DFT results

Q: What does LAK on r²SCAN geometries give for an O atom (bonded to 1 In and 2 Ga; 2.86 Å from the defect) at interstitial H (charge -1; as a hydroxyl; nearest metals In at 2.6 Å, Ga at 2.6 Å, Ga at 3.1 Å, In at 3.3 Å and Ga at 3.4 Å) in a-InGaZnO₄ (low density, 5.53 g/cc) (remark: such values missed their lab check; a learned potential made the glass; metals trap two of the electrons, and in HSE06 such forms are almost never as stable as charge +1)?
A: The quadrupole coupling C_Q of ¹⁷O is 5.52 MHz.